DFT results

| Crystal | System | Method | Remark | Base-10 logarithm of the per-site net rate in s⁻¹ at 150 °C, assuming no competing reactions | Base-10 logarithm of the per-site net rate in s⁻¹ at 250 °C, assuming no competing reactions | Base-10 logarithm of the per-site net rate in s⁻¹ at 350 °C, assuming no competing reactions |
|---|---|---|---|---|---|---|
| amorphous SiO2 with 4.1×10¹⁴ OH/cm² | reaction O-H* + Hf(MeCp)2Me2 → O-Hf(MeCp)2Me* + CH4 (Hf(MeCp)2Me2 = dimethylbis(methylcyclopentadienyl)hafnium) at a full inhibitor layer of acetic acid (bound by AcOH + OH* → C2H3O2* + H2O; 3.4 per nm²), less one molecule per cell,, 1.45 nm² slab cell, gas phase at 10 Pa | transition-state theory on ωB97M-V//r2SCAN+rVV10 | not checked against measurements; an unconfirmed saddle; one patch of a glass that a learned potential made; the separated products may be too high; the slab has a lower form; with estimated vibrations | -2.2 | -2.4 | -2.5 |